cyclo[CH(O)CH2CH2CHCHCH]* → chd* + O* on Ru(0001), chd: 1,3-cyclohexadiene; RPBE//rev-vdW-DF2 (remark: not checked against measurements); reaction energy with each species adsorbed separately: -0.69 eV
pristine Mo(110), reaction HfCp(OMe)3 → Hf(OMe)3* + C5H5* (HfCp(OMe)3 = (cyclopentadienyl)trimethoxohafnium), cell footprint 1.12 nm²; rev-vdW-DF2//r2SCAN+rVV10 (remark: not checked against measurements); reaction energy before product desorption, relative to the separated reactants: -3.28 eV